Computed values

K2ThSb2 in P-3m1
functional: r2SCAN+D3(BJ)-ATM+SOC
formation energy: -0.75 eV atom⁻¹

Sc2AgCu in Cmcm
functional: PBEsol
remark: without LO-TO splitting
highest phonon wavenumber at q = 0 (without LO–TO splitting): 240 cm-1